TiGeSi (space group #15)
functional: r2SCAN meta-GGA
bulk resistivity at room temperature: 13.2 uOhm cm

TiMo3C2N2 (space group #164)
functional: DFT (PBEsol)
remark: doubtful
bulk resistivity at room temperature: 53.3 uOhm cm

Sc2Zr2Au (space group #139)
functional: DFT (PBEsol)
bulk resistivity at room temperature: 57.8 uOhm cm

ZrNb2AlC2 (space group #194)
functional: r2SCAN meta-GGA
bulk resistivity at room temperature: 19.3 uOhm cm

Hf2Ru (space group I4/mmm)
functional: DFT (PBEsol)
bulk resistivity at room temperature: 23.1 uOhm cm

LaScCuSi2 (space group #119)
functional: DFT (PBEsol)
bulk resistivity at room temperature: 50.4 uOhm cm

δ′-niobium nitride, -1.6% strain applied along the [0001] axis
functional: r2SCAN meta-GGA
bulk resistivity at room temperature: 15.9 uOhm cm
experiment: unstrained NbN (phase not stated): resistivity = 58 μΩ cm

lutetium monoxide (space group #194)
functional: r2SCAN meta-GGA
bulk resistivity at room temperature: 38.7 uOhm cm